Formula & Symmetry & Theory & Remark & Excess enthalpy over a mechanical mixture of P2/m NaLa$_{2}$TlSe$_{4}$ and P2/m NaLa$_{2}$TlS$_{4}$ [meV per atom] \\
\hline
TlLa$_{2}$NaSe$_{3}$S & #6 & LDA & doubtful: it includes the strain energy of another functional's geometry & -1.190 \\